DFT results

Crystal & System & Theory & Remark & Formation energy of substitutional Zn on the Si site (referenced to the elemental solids) [eV] & Segregation energy relative to the equivalent site 4.6 Å below the surface (negative if this site is favored) [eV] \\
\hline
Zn in place of one Si atom in the top plane of the Si/Ti-terminated C54-TiSi2(131) surface & axes a < b < c & BEEF-vdW on rescaled rev-vdW-DF2 geometries & the same calculation in rev-vdW-DF2 missed its lab check on pure metals & 0.49 & -0.65 \\